Computed values

With HSE06, we obtain for potassium amidozincate in P$\bar{1}$ a computed least direct gap of 3.53 eV and a computed band gap with spin-orbit coupling of 3.53 eV.